formula  space group  case  theory  result  experiment
rhombohedral CdO$_{2}$Zn  R3m  -  PBE  cell volume per atom 15 Å³ per atom  -
willemite-II trisilicon tetranitride  -  neutral silicon vacancy, 28-atom cell  PBE  total magnetic moment per cell 4 μ_B; largest on-site spin moment 0.705 μ_B  -
(110)-oriented zincblende magnesium selenide surface  -  6.3 Å film  HSE06@PBE  theoretical smallest valence-to-conduction band gap at the same k-point 3.644 eV  bulk MgSe (zinc blende, F-43m): band gap = 4.05 eV (300 K)
orthorhombic Al$_{3}$As$_{5}$In$_{3}$P  Pmm2  neutral antisite arsenic on the indium sublattice (site 2 of 3), 24-atom cell, from the pure elements  SevenNet-0+D3(BJ) (machine-learned potential)  defect formation enthalpy ΔH$_{f}$ 1.0 eV  -